First-principles data

At the r²SCAN shifted to the HSE06 gap level, Ba2AlTaS6 (R-3m) shows a theoretical absorption edge offset above E_g of 0.61 eV, a direct absorption onset at α = 10 μm⁻¹ of 2.13 eV, a direct contribution to the absorption coefficient at 589 nm of 8.6 per μm and an ideal solar cell efficiency for a 0.5 μm thick absorber with direct absorption only of 16.2 %.